triclinic CsCrSe3 (P-1, No. 2) / r²SCAN+rVV10 / mean Bader charge (Cs) 0.80 e / mean Bader charge (Cr) 1.23 e / mean Bader charge (Se) -0.68 e
monoclinic TlCoZrS3 (P21/m, No. 11) / r²SCAN / mean spins with what they induce (Co) 1.8 μB
orthorhombic BaPbGa4O8 (Imm2, No. 44) / HSE / calculated least direct gap 4.94 eV / calculated band gap with spin-orbit coupling 4.58 eV / calculated least direct gap with spin-orbit coupling 4.68 eV
orthorhombic FeB4 (Immm, No. 71), 57Fe Mössbauer spectroscopy / r²SCAN / isomer shift against α-iron (Fe) 0.06 mm/s / quadrupole splitting (Fe) -0.96 mm/s / field gradient Vzz (Fe) -5.72 ×10²¹ V/m² / field gradient's asymmetry (Fe) 0.28
NaCuZrSeS2 (Cmcm) / r²SCAN / volume 20.7 Å³ per atom
monoclinic Y2NiZn2 (C2/m, No. 12) / r²SCAN / permittivity at 633 nm (ε1) -7.6 / permittivity at 633 nm (ε2) 15
LiMgPtGe (F-43m) / r²SCAN / mean interband ε2 from 800 to 2500 nm 11
Sc4MnRh5 (P4/mmm) / r²SCAN / absorption of a small sphere in water (400 to 700 nm) 21 μm²/μm³ / absorption of a small sphere in water (700 to 1350 nm) 5.2 μm²/μm³
YSc2Ru (Cmcm) / r²SCAN / volume 23.1 Å³ per atom
hexagonal Sc3Ni2PdGa3 (P-62m, No. 189) / r²SCAN / reflectance (450 nm) 50 % / reflectance (550 nm) 58 % / reflectance (633 nm) 50 % / reflectance (650 nm) 50 %
orthorhombic Ba2AuAs3 (Fmmm, No. 69) / r²SCAN+rVV10 / states at the Fermi level 0.32 per eV per atom
triclinic C16H28Cl6MnN4 (P-1, No. 2) / r²SCAN+rVV10 / site moments (Mn) 4.43 μB